Computed values

Crystal, Method, Reaction enthalpy at 298 K [eV]
overall reaction WF6(g) + (3/2) SiH4(g) = W(s) + (3/2) SiF4(g) + 3 H2(g), CCSD(T) with measured sublimation enthalpies, -6.48